| Formula | Space group | System | Theory | Result |
|---|---|---|---|---|
| cubic TiAuGa | F-43m, cubic | - | HSE06 | theoretical smallest direct gap 1.389 eV; shear modulus (Hill average) 54.01 GPa; Young's modulus (Hill average) 142.9 GPa; elastic constant C11 176.7 GPa; elastic constant C12 113.1 GPa; elastic constant C44 77.08 GPa |
| Mg2Hg2Se3Te | R3m | +1% biaxial strain in the (11-20) plane | r²SCANh | theoretical smallest direct gap 0.814 eV; energy relative to the unstrained cell 1.364 meV/atom; mean in-plane stress, positive in tension 0.747 GPa |